Crystal & Space group & System & Functional & Result & experiment \\
\hline
Au$_{2}$PdInSn$_{4}$ & No. 10 & - & PET-OMat-S (machine-learned potential) & lowest Γ-point phonon frequency excluding acoustic modes (imaginary reported as negative) 19.02 cm⁻¹ & - \\
HfPtS$_{4}$ & No. 10 & - & r2SCAN+rVV10 & lowest Γ-point phonon frequency excluding acoustic modes (imaginary reported as negative) -67.41 cm⁻¹ & - \\
PbSnSeTe & No. 160 & - & DFT-LDA & lowest Γ-point phonon frequency excluding acoustic modes (imaginary reported as negative) 27.22 cm⁻¹ & - \\
1T-HfS$_{2}$ & No. 164 & +1.6% biaxial strain in the (0001) plane, other dimensions held & PBE+D3(BJ) & lowest Γ-point phonon frequency excluding acoustic modes (imaginary reported as negative) 147.4 cm⁻¹; average high-frequency dielectric constant 8.528; static refractive index n(0) averaged over directions 2.920 & unstrained HfS2 (P-3m1): electronic permittivity 6.2 (in the basal plane, infrared reflectivity), refractive index 2.49 \\
NiW & No. 25 & - & DFT-LDA & lowest Γ-point phonon frequency excluding acoustic modes (imaginary reported as negative) 39.10 cm⁻¹ & - \\
GeC & Pnnm & - & GFN1-xTB (tight binding) & lowest Γ-point phonon frequency excluding acoustic modes (imaginary reported as negative) 113.1 cm⁻¹ & - \\
ordered AlAs$_{0.5}$Sb$_{0.5}$ & No. 115 & -2% biaxial strain in the (001) plane & GGA-PBE & lowest Γ-point phonon frequency excluding acoustic modes (imaginary reported as negative) 75.64 cm⁻¹ & - \\
ordered Zn$_{0.5}$Hg$_{0.5}$Se$_{0.5}$Te$_{0.5}$ & No. 156 & - & PET-MAD-S 1.6 (machine-learned potential) & lowest Γ-point phonon frequency excluding acoustic modes (imaginary reported as negative) 33.18 cm⁻¹ & - \\